Computed values

crystal & symmetry & system & method & adsorption energy of S by a learned potential, on a structure that it relaxed and DFT didn't [eV] \\
\hline
Ba3GaSb3 & Cmce & (001) surface & learned potential, on a structure that it relaxed and DFT didn't & -1.16 \\